First-principles data

| crystal | symmetry | case | functional | remark | result |
|---|---|---|---|---|---|
| bare Mo(110) | - | surface Mo atom (bonded to 10 Mo, and to I of the adsorbate; level with the adsorbate-free surface's top heavy atom; one of 3 alike) beside reacted EtI (split into C2H5 (on Mo) and I (on Mo)), coverage 0.89 per nm² | r²SCAN on r²SCAN+rVV10 geometries | other products may be lower | Q_Bader of Mo (ground state) 0.05 e; atoms-in-molecules (AIM) charge on Mo with the core vacancy present and its charge counted -0.38 e |
| NiSi | #62 | Mo substituting for Ni (Mo(Ni)) | DFT (r2SCAN) | - | partial charge on molybdenum from Bader analysis 0.15 e; local magnetic moment on Mo 0.0 μB; defect relaxation volume 8.1 Å^3; minimum Mo-Si distance 2.35 angstrom; minimum Mo-Ni distance 2.70 angstrom |
| hydroxylated monoclinic HfO₂(1̄11) surface (2.3 terminal OH/nm², 2.3 bridging OH/nm²) | - | Mo atom (in F5Mo; bonded to 5 F, and to 2 O of the surface) of the adsorbed product of the step O-H* + MoF6 → O-MoF5* + HF, adsorption density 0.76 nm⁻² | r²SCAN on r²SCAN+rVV10 geometries | the product may have lower forms; less sure, as electrons probably drifted into a level that the hole pulls down | atoms-in-molecules (AIM) charge on Mo with the core vacancy present and its charge counted 2.66 e; ΔN_Bader of the adsorbate (core-hole state minus ground state, overestimates charge transfer) 0.82 |
| excess Mo atom in non-crystalline Zr₂Al₂O₇ | - | charge state q = +4, lowest-energy site per supercell, averaged over supercells | DFT (r2SCAN) | a learned potential made the glass | Bader partial charge of molybdenum 2.33 e; total magnetic moment 2 μB |
| hydroxylated α-cristobalite SiO₂(101) (single silanols, 4.9 OH/nm²) | - | Mo atom (in Cl3HMoS; bonded to 3 Cl and S, and to O of the surface) of the adsorbed product of the step O-MoCl4* + H2S → O-MoCl3(SH)* + HCl (earlier: MoCl5 binds at O-H and loses Cl as HCl), adsorption density 0.61 nm⁻² | r²SCAN on r²SCAN+rVV10 geometries | the product may have lower forms; less sure, as electrons probably drifted into a level that the hole pulls down | atoms-in-molecules (AIM) charge on Mo with the core vacancy present and its charge counted 1.74 e; Mo atomic spin moment (core-hole state) 0.75 μB; ΔN_Bader of the adsorbate (core-hole state minus ground state, overestimates charge transfer) 0.34 |
| excess Mo atom in non-crystalline W₂N | - | largest interstitial voids as initial sites, relaxed, arithmetic mean over sites | DFT (r2SCAN) | a learned potential made the glass | Bader charge of Mo at its equilibrium site 1.00 e; volume of the Bader basin of Mo at its resting site 13.6 Å^3; local magnetic moment of Mo in the relaxed position 0.0 μB; nearest-neighbor distance of Mo in the relaxed structure 2.02 angstrom |
| Si(100)-(2×1), with one OH and one H on each dimer, and every OH on the same side of the row | - | Mo atom (bonded to 2 O and 2 Cl, and to O of the surface) of intact adsorbed MoO2Cl2, coverage 0.85 per nm² | r²SCAN on r²SCAN+rVV10 geometries | at best metastable, as a reacted form is lower | Q_Bader of Mo (ground state) 2.50 e |
| interstitial Mo atom in hydrogenated amorphous carbon (a-C:H) containing 36 at.% H | - | charge state q = +2, lowest-energy site per supercell, averaged over supercells | DFT (r2SCAN) | the glass is a bond-switching model; charge or spin leaves the guest in some cells | Bader partial charge of molybdenum 1.40 e; total magnetic moment 1 μB |
| pristine α-Al₂O₃(0001) | - | Mo atom (in F4Mo; bonded to 4 F, and to 3 O of the surface) of reacted MoF6 (split into F4Mo (on Al and O) and 2 × F (on Al)), adsorption density 0.73 nm⁻² | r²SCAN on r²SCAN+rVV10 geometries | other products may be lower; less sure, as electrons probably drifted into a level that the hole pulls down | atoms-in-molecules (AIM) charge on Mo with the core vacancy present and its charge counted 2.62 e; ΔN_Bader of the adsorbate (core-hole state minus ground state, overestimates charge transfer) 0.89 |
| extra Mo atom in organosilicate glass (SiCOH) with one methyl group to three Si | - | charge state q = +2, lowest-energy site per supercell, averaged over supercells | DFT (r2SCAN) | the glass is a bond-switching model | Bader partial charge of molybdenum 1.48 e; total magnetic moment 4 μB |
| one Mo atom on free-standing monolayer 1T-PtS2 with two S vacancies, one in each face and as close as they can be | - | where it lands | r²SCAN+rVV10 | - | Bader partial charge of molybdenum 1.24 e; Hirshfeld atomic spin moment, Mo 2.31 μB; total magnetic moment 2 μB; shortest Mo-S distance 2.36 angstrom; shortest Mo-Pt distance 2.39 angstrom |
| adsorbate-free Ir(111) | - | Mo atom (bonded to 6 C, and to 2 Ir of the surface) of intact adsorbed Mo(CO)6, adsorption density 0.98 nm⁻² | r²SCAN on r²SCAN+rVV10 geometries | at best metastable, as a reacted form is lower | Q_Bader of Mo (ground state) 1.31 e; atoms-in-molecules (AIM) charge on Mo with the core vacancy present and its charge counted 0.97 e; ΔN_Bader of the adsorbate (core-hole state minus ground state, overestimates charge transfer) 0.95 |
| Mo on W's site in amorphous W2C | - | mean over sites | DFT (r2SCAN) | a learned potential made the glass | Bader partial charge of molybdenum 0.74 e; Bader volume of Mo 13.6 Å^3; magnetic moment of Mo 0.0 μB; dNN of Mo 2.15 angstrom |
| Ti2CN | I41/amd | Mo on Ti's site, an ordered alloy | DFT (r2SCAN) | - | partial charge on molybdenum from Bader analysis 1.54 e; local magnetic moment on Mo 0.0 μB; defect relaxation volume 0.8 Å^3; minimum Mo-C distance 2.07 angstrom; minimum Mo-N distance 2.17 angstrom |
| clean Si-Co-Si trilayer-terminated CoSi₂(111) | - | Mo atom (bonded to 6 C, and to Si of the surface) of intact adsorbed Mo(CO)6, adsorption density 0.91 nm⁻² | r²SCAN on r²SCAN+rVV10 geometries | at best metastable, as a reacted form is lower | Q_Bader of Mo (ground state) 1.40 e; atoms-in-molecules (AIM) charge on Mo with the core vacancy present and its charge counted 1.08 e; ΔN_Bader of the adsorbate (core-hole state minus ground state, overestimates charge transfer) 0.82 |
| bare Cu(111) | - | Mo atom (bonded to O and 4 Cl, and to Cu of the surface) of intact adsorbed MoOCl4, coverage 1.14 per nm² | r²SCAN on r²SCAN+rVV10 geometries | at best metastable, as a reacted form is lower | Q_Bader of Mo (ground state) 1.91 e; atoms-in-molecules (AIM) charge on Mo with the core vacancy present and its charge counted 1.60 e; ΔN_Bader of the adsorbate (core-hole state minus ground state, overestimates charge transfer) 0.97 |
| ZrB₂ | #191 | Mo diffusion by exchange with a vacancy, Zr-site substitutional–vacancy pair, vacancy also on the Zr site | DFT (r2SCAN) | - | QB(Mo, TS) from Bader charge analysis 0.82 e; transition-state molybdenum magnetic moment 1.32 μB; V_rel (saddle point) 0.1 Å^3; shortest Mo–B separation in the transition-state geometry 2.18 angstrom; shortest Mo–Zr separation in the transition-state geometry 2.76 angstrom |
| surface-hydroxylated bixbyite-structured In₂O₃(111) bearing 3.4 bridge-bonded OH per nm² | - | Mo atom (in ClMoO2; bonded to 2 O and Cl, and to O of the surface) of the adsorbed product of the step O-H* + MoO2Cl2 → O-MoO2Cl* + HCl, adsorption density 0.56 nm⁻² | r²SCAN on r²SCAN+rVV10 geometries | the product may have lower forms; less sure, as electrons probably drifted into a level that the hole pulls down | atoms-in-molecules (AIM) charge on Mo with the core vacancy present and its charge counted 2.23 e; ΔN_Bader of the adsorbate (core-hole state minus ground state, overestimates charge transfer) 0.66 |
| one Mo atom on free-standing monolayer 1H-MoS2 with a vacancy of one Mo and three of its S neighbours (cut from the upper face) | - | relaxed adsorption geometry, approach from above | r²SCAN+rVV10 | - | Bader partial charge of molybdenum 0.99 e; Hirshfeld atomic spin moment, Mo 0.00 μB; total magnetic moment 0 μB; shortest Mo-S distance 2.35 angstrom; smallest Mo···Mo distance 2.62 angstrom |
| one Mo atom on free-standing graphene with a six-atom hole (one ring) whose 6 rim atoms each carry one F | - | where it lands | r²SCAN+rVV10 | - | Bader partial charge of molybdenum 0.76 e; Hirshfeld atomic spin moment, Mo 3.83 μB; total magnetic moment 4 μB; shortest Mo-C distance 2.05 angstrom |
| Ta₂N | #162 | Mo diffusion by exchange with a vacancy, Ta-site substitutional–vacancy pair, vacancy also on the Ta site | DFT (r2SCAN) | - | QB(Mo, TS) from Bader charge analysis 0.33 e; transition-state molybdenum magnetic moment 0.0 μB; V_rel (saddle point) -2.1 Å^3; shortest Mo–N separation in the transition-state geometry 2.11 angstrom; shortest Mo–Ta separation in the transition-state geometry 2.66 angstrom |
| Mo/a-Al₂O₃/Mo junction with (110)-oriented electrodes | - | Mo atom (bonded to 1 O at 2.08 Å, 9 Mo at 2.63 to 3.14 Å and 1 Al at 3.04 Å; in the electrode's outer plane) in a stack | DFT (r2SCAN) | one small model of the interface; the stack has a lower, rebuilt form | topological (Bader) charge of Mo in the ground state 0.23 e |